copper(I) iodide (110) [F-43m]/InGaAs2(100) [P-4m2] [zincblende (110)] heterointerface | r²SCAN+rVV10 (remark: not checked against measurements) | valence band offset ΔEv (positive if lower in InGaAs2): 0.22 eV | conduction band offset ΔEc (positive if lower in InGaAs2): 1.52 eV
R-3 MgPdF6(01-12) on F-43m BAs(110) | r²SCAN+rVV10 with HSE06 band edges | valence band offset ΔEv (positive if lower in BAs): -2.71 eV | conduction band offset ΔEc (positive if lower in BAs): -0.23 eV